Formula & Case & Method & Remark & He projectile depth at deepest penetration (from the topmost host atom, positive downward) [Å] & Minimum projectile–N distance along the trajectory [Å] & Minimum projectile–Si distance along the trajectory [Å] & max. recoil KE of any Si slab atom [eV] & max. recoil KE of any N slab atom [eV] \\
\hline
reconstructed β-Si$_{3}$N$_{4}$(0001) without any termination & one impact of a neutral 25 eV He atom, impacting along the normal, with in-plane distances of 1.78 Å from N (0.8 Å below the surface top) and 0.46 Å from Si (1.9 Å below the surface top), at 0 K & r2SCAN molecular dynamics & the pseudopotentials make the closest collision's repulsion too low; one trajectory, not a mean & 1.41 & 1.34 & 0.89 & 3.48 & 1.31 \\